Calculations on the gas-phase ligand exchange via proton transfer In(CH$_{3}$)$_{3}$ + (CH$_{3}$)$_{3}$CNH$_{2}$ → In((CH$_{3}$)$_{3}$CNH)(CH$_{3}$)$_{2}$ + CH$_{4}$ with ωB97X-D3(BJ) yield a In-C distance (reacting bond in the first reactant) of 2.15 Å, a In-C Mayer bond order (reacting bond in the first reactant) of 1.03, a Hirshfeld charge on the In in the first reactant of 0.60 e, a H-N distance (reacting bond in the second reactant) of 1.02 Å and a H-N Mayer bond order (reacting bond in the second reactant) of 0.99.